Calculated properties

r2SCAN predicts that amorphous Ta–Nb–O (24.9 at.% Ta, 3.7 at.% Nb and 71.4 at.% O) (remark: a learned potential made the glass) has a static dielectric constant of 21.5. r2SCAN predicts that amorphous La–Zr–O (30.8 at.% La, 7.7 at.% Zr and 61.5 at.% O) (remark: a learned potential made the glass) has a static dielectric constant of 26.2. r2SCAN predicts that amorphous Ti–Ta–O (22.6 at.% Ti, 9.2 at.% Ta and 68.2 at.% O) (remark: a learned potential made the glass) has a static dielectric constant of 27.3. r2SCAN gives amorphous Ge–Al–La–O (29.1 at.% Ge, 3.4 at.% Al, 1.7 at.% La and 65.8 at.% O) (remark: a learned potential made the glass) a static dielectric constant of 7.48. r2SCAN predicts that amorphous GeAsSe (atomic ratio Ge:As:Se = 9:39:52) (remark: a learned potential made the glass) has a static dielectric constant of 10.5. r2SCAN gives amorphous Hf–Ta–O (28 at.% Hf, 4.6 at.% Ta and 67.4 at.% O) (remark: a learned potential made the glass) a static dielectric constant of 19.6. r2SCAN gives amorphous Ta–Hf–Si–Al–O (16.7 at.% Ta, 9.6 at.% Hf, 2.8 at.% Si, 1.9 at.% Al and 69.1 at.% O) (remark: a learned potential made the glass) a static dielectric constant of 15.2. r2SCAN gives amorphous Zr–Mg–O–N (30.7 at.% Zr, 9.7 at.% Mg, 37 at.% O and 22.7 at.% N) (remark: a learned potential made the glass) a static dielectric constant of 24.5. r2SCAN gives amorphous La–Si–O–N (37.7 at.% La, 5.1 at.% Si, 37.7 at.% O and 19.4 at.% N) (remark: a learned potential made the glass) a static dielectric constant of 28.7. r2SCAN gives amorphous Hf–Zr–O (26.7 at.% Hf, 6.7 at.% Zr and 66.7 at.% O) (remark: a learned potential made the glass) a static dielectric constant of 20.0. r2SCAN predicts that amorphous Ga–Zn–In–O (21.1 at.% Ga, 11.4 at.% Zn, 9.7 at.% In and 57.7 at.% O) (remark: a learned potential made the glass) has a static dielectric constant of 13.9. r2SCAN predicts that amorphous In39Ga35Zn26 oxide (remark: a learned potential made the glass) has a static dielectric constant of 15.1. r2SCAN gives amorphous Zr66Ti34 oxide (remark: a learned potential made the glass) a static dielectric constant of 24.8. r2SCAN gives amorphous GeSbTeSe (atomic ratio Ge:Sb:Te:Se = 13:42:34:11) (remark: a learned potential made the glass) a static dielectric constant of 42.4. r2SCAN gives amorphous Hf–Al–Si–Ti–O (20 at.% Hf, 10.9 at.% Al, 2.1 at.% Si, 2.1 at.% Ti and 64.9 at.% O) (remark: a learned potential made the glass) a static dielectric constant of 16.6. r2SCAN predicts that amorphous GeSiSeS (atomic ratio Ge:Si:Se:S = 5:43:45:7) (remark: a learned potential made the glass) has a static dielectric constant of 8.28. r2SCAN predicts that amorphous GeSiSe (atomic ratio Ge:Si:Se = 5:35:60) (remark: a learned potential made the glass) has a static dielectric constant of 7.07. r2SCAN gives amorphous Sn–Al–Ge–O (17.9 at.% Sn, 14.3 at.% Al, 3.6 at.% Ge and 64.3 at.% O) (remark: a learned potential made the glass) a static dielectric constant of 12.3. r2SCAN predicts that amorphous Hf–Ti–Al–O (23.9 at.% Hf, 5.8 at.% Ti, 4.4 at.% Al and 65.9 at.% O) (remark: a learned potential made the glass) has a static dielectric constant of 19.7. r2SCAN gives amorphous Ta–Si–Al–Hf–O (23.7 at.% Ta, 2.7 at.% Si, 1.8 at.% Al, 1.5 at.% Hf and 70.3 at.% O) (remark: a learned potential made the glass) a static dielectric constant of 16.2. r2SCAN gives amorphous Sn–W–Ga–O (24.2 at.% Sn, 4.8 at.% W, 3.2 at.% Ga and 67.7 at.% O) (remark: a learned potential made the glass) a static dielectric constant of 14.1. r2SCAN gives amorphous Zn–Ge–In–O (20.8 at.% Zn, 12.5 at.% Ge, 8.3 at.% In and 58.3 at.% O) (remark: a learned potential made the glass) a static dielectric constant of 11.2. r2SCAN gives amorphous AgGeAsS (atomic ratio Ag:Ge:As:S = 5:50:12:33) (remark: a learned potential made the glass) a static dielectric constant of 20.8. r2SCAN gives amorphous B–Al–Zn–O (25 at.% B, 8.3 at.% Al, 8.3 at.% Zn and 58.3 at.% O) (remark: a learned potential made the glass) a static dielectric constant of 6.31.